Calculations on F-decorated O vacancy near the interface of amorphous HfO2 on amorphous Al2O3 (1.9 Å into the amorphous HfO2 from interface 1) with DFT (r2SCAN) (remark: one site in one model; a nearby site is lower; a lower state of another sort isn't counted; not checked against measurements) yield an E_bind of F (isolated-atom reference, positive = stable against loss of the atom), same charge +1 with and without the atom of 7.31 eV.
Calculations on Hf on Al's site next to Ti on Al's site in wurtzite AlN [P63mc] (in its lowest form at each charge) with hybrid DFT (HSE06) (remark: the spin is unsure; not checked against measurements) yield a Fermi level above E_V at which the stable charge state changes between 0 and -1, for a hydrostatic volume change of -1.5% of 5.059 eV, a Fermi level above E_V at which the stable charge state changes between 0 and -1, for a hydrostatic volume change of +1.5% of 4.971 eV, an ε(0/-1) − E_VBM at -2% biaxial (001) strain of 5.201 eV, an ε(0/-1) − E_VBM at +2% biaxial (001) strain of 4.789 eV, a (0/-1) charge transition level above the VBM at -1% strain under uniaxial stress along [100], most favorable defect orientation of 5.060 eV and a (0/-1) charge transition level above the VBM at +1% strain under uniaxial stress along [100], most favorable defect orientation of 4.979 eV.
With DFT (PBEsol), we obtain for F at the Σ9 (114)[1-10] symmetric tilt grain boundary in bcc W (1.17 solute atoms per nm²) (remark: the same calculation in r2SCAN missed its lab check) an E_seg at the most stable site (reference: most stable site in bulk W, negative = bound) of -3.27 eV.
With r2SCAN+rVV10, we obtain for rocksalt-phase Al0.75Sc0.25N with charge-compensating vacancies on 2.08% of the cation sublattice and 2.08% of the N sublattice (stress-free, one quasi-random Al35Sc12N47 cell) a cell volume per cation of 18.21 Å3.
Calculations on perovskite CaTiO3 with 1 In and 1 Nb both substituting for Ti per 8 formula units (lowest arrangement found, stress-free, space group P1, pseudocubic axes a ≤ b ≤ c, single domain at 0 K and fixed strain) with DFT (PBEsol) (remark: the same calculation in r2SCAN+rVV10 missed its lab check; the cell is polar, so this may be a frozen ferroelectric's response; r2SCAN+rVV10 overestimates undoped CaTiO3's permittivity) yield a dielectric constant along a between fields of ±1 MV/cm of 163, an induced polarization P_ind (1 MV/cm, E ∥ a, stiffer sense) of 10.53 μC cm⁻², a W_st (1 MV/cm, E ∥ a, stiffer sense) of 4.42 J/cm³, a change in a-axis polarization from 0 to 1 MV/cm for the field polarity with the larger response of 18.20 μC cm⁻² and a stored energy density at 1 MV/cm along a (softer field polarity) of 6.48 J/cm³.
With r2SCAN ΔSCF on r2SCAN+rVV10 geometries, we obtain for an O atom (bonded to H and C) of intact adsorbed EtCOOH on clean Ge(100)-p(2×2) surface with asymmetric dimers (coverage 0.78 per nm²) (remark: not checked against measurements; less sure, as electrons probably drifted into a level that the hole pulls down) a core-level O 1s binding-energy shift (relative to O bonded to H and C in gaseous EtCOOH) of -1.24 eV and a final-state (screening) part of the O 1s shift (relative to O bonded to H and C in gaseous EtCOOH) of -2.64 eV.
Calculations on an O-vacancy–2H complex near the interface of a Si4O5N2 overlayer on Si(001) (0.3 Å into the amorphous Si4O5N2 from interface 1) with hybrid DFT (HSE06) (remark: one site in one model; one charge is only metastable; its depth differs with its charge; this method missed its lab check) yield an ε(+1/0) − E_VBM, Si of -0.85 eV.
With r2SCAN on HSE06 geometries, we obtain for the nitrogen-magnesium pair (N_{O}–Mg_{Al}) in alpha-aluminium oxide [R-3c] (charge +3, spin 1/2, about C1 symmetry, nucleus: Mg with 5 O at 1.89 to 2.16 Å and 1 N at 2.11 Å, part of the defect, 2.11 Å from the atom with the most spin) (remark: the isotropic part lacks core polarization) a ²⁵Mg Fermi contact term a_iso of 1.26 MHz and an anisotropic ²⁵Mg hyperfine coupling constant b (A∥ = a + 2b) of -0.63 MHz.
With B3LYP-D4/C-PCM with no outer waters, we obtain for [Ge(C2H3NO2)(OH)4]²⁻(aq) (octahedral, singlet, ligand bound by 1 O on N and 1 carbonyl O; ligand, in any protonation state: acetohydroxamate) a distance from the most positive H to its bonded O atom of 0.967 angstrom, a ZPVE of 284.3 kJ/mol and a number of atoms directly bonded to the germanium atom of 6.
Calculations on anatase TiO2 with 1 V for Ti and 1 N for O in 16 formula units (lowest arrangement found, stress-free, space group Pm) with r2SCAN+rVV10 (remark: not checked against measurements) yield a mean Ti–X distance (X = bonded atom) of 1.945 angstrom, an effective CN of Ti atoms of 5.9, a mean V–X distance (X = bonded atom) of 1.828 angstrom and an effective CN of V atoms of 4.5.
Calculations on the etch step (*Si)(*SiH)2SiF + HF(g) + H2O(g) → (*Si)(*SiH)SiF2 + *SiH2 + H2O(g) (HF breaking the Si-Si chain bond, with H2O as the proton's relay) on hydrogen-terminated silicon (110) with one Si-H bond per top-layer atom (1.25 nm² cell) with r2SCAN+rVV10 (remark: its k-points omit Γ, so the gap may be too wide) yield an energy of the highest occupied state of the initial slab, referenced to vacuum of -5.45 eV, a slab LUMO energy vs. vacuum before the reaction step of -3.37 eV and a highest occupied energy level of the slab relative to vacuum after the reaction step and removal of any gaseous product of -5.50 eV.
With HSE06 on r2SCAN geometries, we obtain for an O atom (bonded to 3 In and 1 Zn; 2.63 Å from the defect) at an O vacancy holding one H (charge -1; as H on metal; the missing O was bonded to 4 In; nearest metals In at 1.7 Å, In at 1.9 Å, In at 2.6 Å, In at 2.6 Å and In at 4.0 Å) in In-Ga-Zn oxide (amorphous, 10:1:1 metal atomic ratio) (remark: such values missed their lab check; a learned potential made the glass; it may ionize in a larger cell; metals trap two of the electrons, and in HSE06 such forms are almost never as stable as charge +1) a ¹⁷O quadrupole coupling C_Q (eQV_zz/h) of -3.98 MHz.
With DFT (r2SCAN), we obtain for interstitially incorporated Sn in amorphous Si4O5N2 (mean over cells' lowest sites) (remark: not checked against measurements; a learned potential made the glass; charge or spin leaves the guest in some cells) a transition level ε(2+/+) measured from the VBM of 1.64 eV and a transition level ε(+/0) measured from the VBM of 2.09 eV.
With rev-vdW-DF2, we obtain for a bilayer of H-MoSeTe (Se-Mo-Te from the bottom) on H-MoSeTe (Te-Mo-Se from the bottom) sliding from AbA BaB to AbA CbC stacking (sites lettered from the bottom, anions in capitals) (remark: not checked against measurements; sensitive to the choice of valence shells) an interlayer binding energy for AbA BaB stacking of 22.74 meV/Å², a barrier to in-plane interlayer translation out of AbA BaB stacking of 21.43 meV per unit cell, an energy barrier per unit area for sliding out of AbA BaB stacking of 2.129 meV/Å², an energy barrier for sliding out of the AbA CbC configuration of 12.98 meV per unit cell and a maximum interlayer shear stress for sliding out of AbA BaB stacking of 480 MPa.
Calculations on solid Ti(C4H10Se)2Cl4 (C4H10Se has SMILES CC[Se]CC) (molecular crystal, space group P21/c, 4 formula units per primitive cell) with rev-vdW-DF2 (remark: this method missed its lab check on differences between like compounds; this functional's sublimation energies depend on the pseudopotentials) yield a molar sublimation enthalpy Δ_subH_m(298 K) of 132.8 kJ/mol.
With G0W0@ωB97X-D3(BJ)//ωB97X-D3(BJ), we obtain for gaseous SnCl3(dmae) (name: trichloro(2-dimethylaminoethoxo)tin) (remark: not checked against measurements) an ionisation energy of occupied level 26, counted from the highest, degenerate levels grouped of 25.1 eV, an ionisation energy of occupied level 27, counted from the highest, degenerate levels grouped of 29.9 eV and an ionisation energy of occupied level 28, counted from the highest, degenerate levels grouped of 30.9 eV.
With harmonic transition-state theory on r2SCAN+rVV10//rev-vdW-DF2, we obtain for scission of SiH3N(CH3)2* into N(CH3)2* and SiH3* on Si-terminated MoSi2 (112) in its tetragonal form, precovered with 8.1 Cl atoms per nm² (1.24 nm² cell) (remark: the same calculation in rev-vdW-DF2 missed its lab check on clean surfaces' barriers; the layer has a lower arrangement that the search missed; the surface itself rearranges; the layer rearranges into a higher form than its reference, and a lower one may exist; may include a further rebuilding of the surface; may be too fast, as any rise to the separated fragments isn't counted) a log10 of the probability of reaction per impinging gas molecule at 300 °C, provided the layer does not block it of -32.5.
With G0W0@ωB97X-D3(BJ)//ωB97X-D3(BJ), we obtain for gaseous RhH2Cl (name: chlorodihydridorhodium) (remark: not checked against measurements; a species has a lower, rearranged form) an ionisation energy of occupied level 7, counted from the highest, degenerate levels grouped of 13.2 eV, an ionisation energy of occupied level 8, counted from the highest, degenerate levels grouped of 13.2 eV and an ionisation energy of occupied level 9, counted from the highest, degenerate levels grouped of 24.0 eV.
Calculations on the electron-impact fragmentation of Mn(SiH3)(CO)4 gas into the positive ion Mn(CO)4⁺ and the negative ion SiH3⁻ with PBE0-D3(BJ)//ωB97X-D3(BJ) (remark: not checked against measurements; a ground state's spin is unsure) yield a thermodynamic threshold energy at 0 K of 8.17 eV.
With r2SCAN+rVV10, we obtain for the band of the rock of CH3 bonded to Si (mixed with the antisymmetric Si-C stretch of CH3 bonded to Si; the 2nd highest in wavenumber of 3 such; 2 modes per cell) at the reacting site before the step Cl* + SiMe3* → SiMe3Cl (earlier: SiMe3Cl dissociates at its bond to Cl) on adsorbate-free Ir(111) (1.0 nm² cell) a weight of the assigned motion in the band of 57 %.
Calculations on GaSb (F-43m) with C on 1.56% of the Sb sites (2.7×10²⁰ cm⁻³) (periodic array of neutral dopants, at the undoped r2SCAN+rVV10 lattice, no spin-orbit coupling) with LAK on r2SCAN geometries (remark: the same calculation in HSE06 missed its lab check) yield a Burstein–Moss shift ΔE_BM (undoped host, rigid bands, same hole concentration) of 0.319 eV, an optical m* (undoped host, RBA, same hole density p) of 0.310 mₑ and an unscreened plasma energy of the undoped host in the rigid-band approximation at the same hole concentration of 1.10 eV.
With DD-r2SCAN, we obtain for the phosphorus-carbon pair (P_{In}–C_{P}) in indium(III) phosphide (in its lowest form at each charge) a transition level ε(0/−) measured from the VBM of 1.35 eV, a pressure dependence of the (0/-1) level above E_V, d(E_T − E_V)/dP of 57 meV/GPa and a pressure coefficient of E_C − ε(0/-1) of 31 meV/GPa.
Calculations on the etch step *OH + *OH → *O + H2O(g) (H2O forming from OH and a neighbouring OH; once the site has reacted with 2 HF) on bare (0001) surface of hexagonal La2O3 (1.20 nm² cell) with rev-vdW-DF2//r2SCAN+rVV10 (remark: not checked against measurements; other bonds change too) yield an E_des of the gaseous product of 0.72 eV.
Calculations on an O vacancy near the interface of Al2O3 on Si(001) (1.0 Å into the amorphous Al2O3 from interface 2, the lower (001) face of Si against Al2O3, at a site bonded to 2 Al + 1 Si) with hybrid DFT (HSE06) (remark: one site in one model; one charge is only metastable; a nearby site is lower; a lower state of another sort isn't counted; a lower structure may be missing; this method missed its lab check) yield an ε(+2/0) − E_VBM, Si of -0.39 eV, a separation of the Si conduction-band bottom from the +2/0 charge-state transition level, E_CBM − ε of 1.52 eV, a thermodynamic transition level ε(+2/0) relative to the valence band maximum of amorphous Al2O3 of 2.96 eV and a conduction band minimum of amorphous Al2O3 minus the (+2/0) charge transition level of 2.48 eV.